DFT results

Task: estimate the HISS result for interstitial H near the interface of amorphous Al2O3 on SnO(001) (4.9 Å into the amorphous Al2O3 from interface 2, bonded to 1 O at charge +1, bonded to 2 Al at charge -1) (remark: one site in one model; shallow levels aren't counted).
Answer: stable charge from the valence band maximum to the conduction band minimum of SnO 1 e